formula, space group, case, functional, remark, result
hcp copper, "P63/mmc, hexagonal", "(0001) surface, 6.2 Å film", r2SCAN meta-GGA, doubtful, density of states within about 0.2 eV of the Fermi level 0.343 states/eV per atom
Sc2InGaO6, "Cm, monoclinic", "Ga_Sc[0] (site 2 of 2), 30-atom cell, from the pure elements", r2SCAN+D3(BJ)-ATM, -, defect formation energy 4.5 eV
Hf4Al2CN, P-3m1, "neutral Al vacancy, 32-atom cell", DFT (PBE), -, density of states within about 0.4 eV of the Fermi level 0.429 states/eV per atom
Sc2TiSiO7, Cm, -, DFT-LDA, -, static permittivity 12
Bi2Sb2STe5, "P1, triclinic", -, DFT-LDA, -, lattice constant a 4.213 Å; lattice constant b 7.313 Å; lattice constant c 10.14 Å; density 7.286 g/cm³; mean distance to the nearest neighbour 2.913 Å; mean distance from S to its 3 nearest neighbours 2.711 Å
PbSn4Se5, "I4/mmm, tetragonal", "(100) surface, 6.3 Å film", MACE-MPA-0 (machine-learned potential), -, surface energy 0.4 J/m2
HfMoCN, "P3m1, trigonal", "Zr_Hf, 1 in 9", r2SCAN meta-GGA, -, lattice constant a 2.993 Å; lattice constant c 5.766 Å; mean distance from the doped site to its 6 nearest neighbours 2.332 Å; change in volume per atom 0.202 %
YSc2N3, P-3m1, "(10-10) surface, 11.2 Å film", AM05, -, density of states within about 0.2 eV of the Fermi level 0.276 states/eV per atom
Hf4PtCd, -, "(100) film, about 12 Å thick ({001} on the underlying tetragonal axes), with Nb for the outermost Hf", r2SCAN meta-GGA, -, work function 4.1 eV
SiGe5N8, "Pm, monoclinic", "Si_Ge[0] (site 1 of 5), 28-atom cell", PBE0, -, calculated widest gap near the Fermi level 4.874 eV; calculated gap between filled and empty levels 4.874 eV
Ti4PdPt3Ge4, "P-43m, cubic", "Pd_Ge[0], 24-atom cell, from the pure elements", vdW-DF-C09, doubtful: it includes the strain energy of another functional's geometry, defect formation energy 2.5 eV
GeSi2, "P-3m1, trigonal", "(11-20) surface, 7.8 Å film, hydrogen-capped", SCAN, -, ionization energy 4.9 eV
GaGe2SbTe5, P3m1, "neutral Sb-on-Ge antisite (site 1 of 2), 36-atom cell", DFT-LDA, -, density of states within about 0.4 eV of the Fermi level 0.356 states/eV per atom
WSTe, "R3m, rhombohedral", "two-dimensional (2D) nanosheet, 4 layers", DFT (PBE), doubtful, work function 5.7 eV
Al3GaO6, "Cm, monoclinic", "Si_Al (site 3 of 3), 1 in 12", r2SCAN meta-GGA, -, lattice constant a 12.07 Å; lattice constant b 2.955 Å; lattice constant c 5.664 Å; mean distance from the doped site to its 4 nearest neighbours 1.652 Å; change in volume per atom 1.373 %
SnSiS2Se2, C2, -, PET-OMat-S (machine-learned potential), -, energy of formation -0.4 eV/atom
HfSnO4, "P21/m, monoclinic", "(001) surface, 13.6 Å film", HSE06@PBE, -, electron affinity 4.0 eV
Zn4Si3GeN8, P1, "neutral Zn vacancy (site 1 of 4), 32-atom cell", r2SCAN meta-GGA, -, mean outward shift of the defect site's first shell of neighbours 0.125 Å; largest shift of a host atom 0.201 Å
WGeSi, I4mm, -, DFT (PBE), -, density of states within about 0.4 eV of the Fermi level 0.196 states/eV per atom
Sc3InN4, "I4/mmm, tetragonal", "(100) surface, 11.3 Å film", HSE03, -, electron affinity 2.3 eV
monoclinic GaTe, C2/m, "sheet, 1 layer", DFT-LDA, -, mean electron mass 0.28 m_e
MnCoSn2, "Fm-3m, cubic", -, LDA (VWN), not the ground state, density of states within about 0.4 eV of the Fermi level 1.306 states/eV per atom; spin polarisation near the Fermi level -27.06 %; largest spin moment on one atom 2.170 μB
tetragonal sodium tetrahydridoborate, "P42/nmc, tetragonal", "(001) surface, 5.8 Å film", r2SCAN meta-GGA, -, ionization energy 7.1 eV
ScCu3In2O6, "C2/m, monoclinic", "N_O (site 1 of 2), 1 in 18", DFT (PBEsol), -, lattice constant a 5.671 Å; lattice constant b 9.839 Å; lattice constant c 6.046 Å; mean distance from the doped site to its nearest neighbour 1.780 Å; change in volume per atom 0.143 %